* titanium nickel silicide (TiNiSi) (P4/nmm, tetragonal), (001) surface, thickness t = 12.4 Å: DFT (PBE) average nearest-neighbour interatomic distance 2.449 Å, film thickness (nucleus to nucleus) 9.987 Å, minimum interatomic distance 2.366 Å
* tantalum molybdenum nitride (TaMoN₂) (P3̄m1, trigonal), (101̄0) surface, thickness t = 7.5 Å: DFT (PBE) average nearest-neighbour interatomic distance 2.138 Å, film thickness (nucleus to nucleus) 6.282 Å, minimum interatomic distance 2.100 Å
* MgSn, (100) film, about 11 Å thick (on the ordered crystal's own axes), with Ca for the outermost Mg: DFT-LDA average nearest-neighbour interatomic distance 2.922 Å, vertical distance between the top and bottom atoms 9.161 Å, nearest-neighbour distance from a substitution site to the rest of the slab 3.071 Å
* cobalt nickel silicide (Co₂NiSi₆) (I4/mmm, tetragonal), (100) surface, thickness t = 7.5 Å: DFT (PBEsol) average nearest-neighbour interatomic distance 2.294 Å, film thickness (nucleus to nucleus) 5.899 Å, minimum interatomic distance 2.250 Å
* HfSTe (P3m1, trigonal), 2D slab, 3L: PBE+D3(BJ) average nearest-neighbour interatomic distance 2.651 Å, vertical distance between the top and bottom atoms 15.61 Å, mean interlayer distance 6.089 Å
* gallium selenide (GaSe) (P6₃/mmc, hexagonal), (101̄0) surface, thickness t = 13.1 Å: DFT (PBE) average nearest-neighbour interatomic distance 2.709 Å, film thickness (nucleus to nucleus) 12.04 Å, minimum interatomic distance 2.649 Å
* Hg-Pb-Sn compound HgPb₂Sn (Cm, monoclinic), (010) surface, thickness t = 5.1 Å: DFT (PBEsol) average nearest-neighbour interatomic distance 3.062 Å, film thickness (nucleus to nucleus) 3.279 Å, minimum interatomic distance 2.916 Å
* ordered AgAl₀.₅Ga₀.₅AsI (C2, monoclinic), (100) surface, thickness t = 15.3 Å: DFT (PBEsol) average nearest-neighbour interatomic distance 2.498 Å, film thickness (nucleus to nucleus) 13.72 Å, minimum interatomic distance 2.349 Å